Calculations on an O atom (bonded to 3 In and 1 Ga; 3.85 Å from the defect) at an O vacancy (charge +2; the missing O was bonded to 1 In and 3 Zn; nearest metals Zn at 2.0 Å, Zn at 2.1 Å, In at 2.3 Å, Zn at 2.6 Å and In at 3.2 Å) in InGaZnO4 with an amorphous structure with LAK on r2SCAN geometries (remark: such values missed their lab check; a learned potential made the glass) yield a ¹⁷O quadrupole coupling C_Q (eQV_zz/h) of 2.25 MHz.
With HSE06 on r2SCAN geometries, we obtain for an O atom (bonded to 3 In and 1 Zn; 3.42 Å from the defect) at an O vacancy holding one H (charge +1; as H on metal; the missing O was bonded to 4 In; nearest metals In at 2.0 Å, In at 2.3 Å, In at 2.5 Å, In at 2.7 Å and In at 3.6 Å) in amorphous oxide with a metal composition of In:Ga:Zn = 2:1:1 (remark: such values missed their lab check; a learned potential made the glass) a ¹⁷O quadrupole coupling C_Q (eQV_zz/h) of -4.12 MHz.
With LAK on r2SCAN geometries, we obtain for an O atom (bonded to 1 In and 2 Ga; 3.38 Å from the defect) at interstitial H (charge -1; as a hydroxyl; nearest metals In at 2.4 Å, In at 2.4 Å, In at 2.5 Å, In at 2.9 Å and Ga at 3.0 Å) in amorphous oxide with a metal composition of In:Ga:Zn = 4:1:1 (remark: such values missed their lab check; a learned potential made the glass; metals trap two of the electrons, and in HSE06 such forms are almost never as stable as charge +1; includes a lasting rearrangement of the glass) a ¹⁷O quadrupole coupling C_Q (eQV_zz/h) of 4.83 MHz.
With r²SCAN, we obtain for an O atom (bonded to 1 In and 2 Ga; 3.63 Å from the defect) at interstitial H (charge -1; as a hydroxyl; nearest metals Ga at 2.3 Å, Zn at 2.5 Å, Ga at 2.8 Å, Zn at 2.8 Å and Ga at 2.9 Å) in amorphous oxide with a metal composition of In:Ga:Zn = 1:3:2 (remark: such values missed their lab check; a learned potential made the glass; metals trap two of the electrons, and in HSE06 such forms are almost never as stable as charge +1; the sign means little, as η is near 1) a ¹⁷O quadrupole coupling C_Q (eQV_zz/h) of -3.10 MHz and a ηQ of 0.95.
With LAK on r2SCAN geometries, we obtain for an O atom (bonded to 3 In and 1 Zn; 3.08 Å from the defect) at interstitial H (charge +1; as a hydroxyl; nearest metals Ga at 2.4 Å, In at 2.6 Å, Zn at 2.6 Å, Ga at 2.8 Å and In at 3.1 Å) in amorphous oxide with a metal composition of In:Ga:Zn = 3:2:1 (remark: such values missed their lab check; a learned potential made the glass) a ¹⁷O quadrupole coupling C_Q (eQV_zz/h) of 3.58 MHz.
Calculations on an O atom (bonded to 2 Ga and 1 Zn; 2.77 Å from the defect) at an O vacancy (charge +2; the missing O was bonded to 1 Ga and 3 Zn; nearest metals Zn at 2.2 Å, Zn at 2.4 Å, Ga at 2.4 Å, Zn at 2.6 Å and Ga at 3.1 Å) in amorphous oxide with a metal composition of In:Ga:Zn = 1:1:4 with r²SCAN (remark: such values missed their lab check; a learned potential made the glass) yield a ¹⁷O quadrupole coupling C_Q (eQV_zz/h) of 4.98 MHz and a ηQ of 0.50.
With LAK on r2SCAN geometries, we obtain for an O atom (bonded to 2 In and 1 Ga; 3.23 Å from the defect) at interstitial H (charge +1; as a hydroxyl; nearest metals Ga at 2.5 Å, Zn at 2.5 Å, In at 3.0 Å, Ga at 3.4 Å and In at 3.4 Å) in amorphous oxide with a metal composition of In:Ga:Zn = 1:4:1 (remark: such values missed their lab check; a learned potential made the glass) a ¹⁷O quadrupole coupling C_Q (eQV_zz/h) of 5.98 MHz.
With HSE06 on r2SCAN geometries, we obtain for an O atom (bonded to 2 In and 1 Ga; 3.61 Å from the defect) at interstitial H (charge -1; as a hydroxyl; nearest metals In at 2.6 Å, In at 2.8 Å, In at 2.8 Å, In at 2.9 Å and Ga at 3.0 Å) in amorphous indium-gallium oxide (3:1 In:Ga) (remark: such values missed their lab check; a learned potential made the glass; the structure isn't a minimum in HSE06; it may ionize in a larger cell; metals trap two of the electrons, and in HSE06 such forms are almost never as stable as charge +1; includes a lasting rearrangement of the glass) a ¹⁷O quadrupole coupling C_Q (eQV_zz/h) of 5.89 MHz.
Calculations on an O atom (of a hydroxyl; neighbours In at 2.18 Å (which has 6 O), In at 2.20 Å (5 O), Zn at 2.33 Å (5 O); H at 0.983 Å; 0.98 Å from the defect) at interstitial H (charge +1; as a hydroxyl; nearest metals In at 2.5 Å, In at 2.7 Å, Zn at 2.8 Å, In at 2.9 Å and In at 3.0 Å) in amorphous In-Ga-Zn oxide (In:Ga:Zn = 5:1:3) with r²SCAN (remark: such values missed their lab check; a learned potential made the glass) yield a ¹⁷O quadrupole coupling C_Q (eQV_zz/h) of -5.03 MHz and a ηQ of 0.73.
With HSE06 on r2SCAN geometries, we obtain for an O atom (bonded to 3 In; 2.66 Å from the defect) at an O vacancy (charge 0; the missing O was bonded to 2 In and 2 Zn; nearest metals Zn at 1.6 Å, In at 2.0 Å, Zn at 2.1 Å, In at 2.3 Å and Zn at 3.4 Å) in amorphous In-Zn oxide (In:Zn = 1:1) (remark: such values missed their lab check; a learned potential made the glass; it may ionize in a larger cell) a ¹⁷O quadrupole coupling C_Q (eQV_zz/h) of 7.11 MHz.
Calculations on an O atom (bonded to 3 In and 1 Ga; 3.83 Å from the defect) at an O vacancy holding two H (charge +2; as one H on metal and a hydroxyl; the missing O was bonded to 4 In; nearest metals In at 2.1 Å, In at 2.3 Å, In at 2.6 Å, In at 2.6 Å and In at 3.3 Å) in amorphous oxide with a metal composition of In:Ga:Zn = 4:2:3 with LAK on r2SCAN geometries (remark: such values missed their lab check; a learned potential made the glass) yield a ¹⁷O quadrupole coupling C_Q (eQV_zz/h) of -2.36 MHz.
With r²SCAN, we obtain for an O atom (bonded to 3 In; 3.95 Å from the defect) (the higher in coupling of 2 such) at interstitial H (charge +1; as a hydroxyl; nearest metals In at 2.6 Å, In at 2.6 Å, In at 2.7 Å, In at 3.1 Å and In at 3.3 Å) in In2O3 with an amorphous structure (remark: such values missed their lab check; a learned potential made the glass) a ¹⁷O quadrupole coupling C_Q (eQV_zz/h) of 5.24 MHz and a ηQ of 0.67.
With HSE06 on r2SCAN geometries, we obtain for an O atom (bonded to 3 In and 2 Zn; 2.49 Å from the defect) at interstitial H (charge +1; as a hydroxyl; nearest metals Zn at 2.2 Å, Zn at 2.5 Å, In at 2.6 Å, In at 2.7 Å and Ga at 2.9 Å) in amorphous oxide with a metal composition of In:Ga:Zn = 5:1:6 (remark: such values missed their lab check; a learned potential made the glass) a ¹⁷O quadrupole coupling C_Q (eQV_zz/h) of -1.77 MHz.
With r2SCAN with semicore states, we obtain for an O atom (bonded to 3 Ga at 1.81 to 2.04 Å) in amorphous In-Ga oxide (In:Ga = 1:5) (defect-free, quenched sample 2) (remark: such values missed their lab check; a learned potential made the glass) a ¹⁷O quadrupole coupling C_Q (eQV_zz/h) of 4.82 MHz.
Calculations on an O atom (bonded to 3 Ga; 2.39 Å from the defect) at an O vacancy holding one H (charge -1; as H on metal; the missing O was bonded to 3 Ga; nearest metals Ga at 1.1 Å, Ga at 1.6 Å, Ga at 2.5 Å, Ga at 3.1 Å and Ga at 3.4 Å) in Ga2O3 with an amorphous structure with HSE06 on r2SCAN geometries (remark: such values missed their lab check; a learned potential made the glass; metals trap two of the electrons, and in HSE06 such forms are almost never as stable as charge +1) yield a ¹⁷O quadrupole coupling C_Q (eQV_zz/h) of 6.80 MHz.
With r2SCAN with semicore states, we obtain for an O atom (bonded to 2 In and 2 Ga at 1.85 to 2.57 Å) in amorphous In-Ga-Zn oxide (In:Ga:Zn = 2:2:1) (defect-free, quenched sample 7) (remark: such values missed their lab check; a learned potential made the glass) a ¹⁷O quadrupole coupling C_Q (eQV_zz/h) of -4.29 MHz.